Calculations on Hf3C2N (P-3m1) with r2SCAN yield a lowest optical phonon frequency at Γ (imaginary shown as negative) of 100.4 cm-1. Calculations on ZrCuGeSi (P4/nmm) with r2SCAN+SOC yield an atomic volume of 16.0 A^3/atom.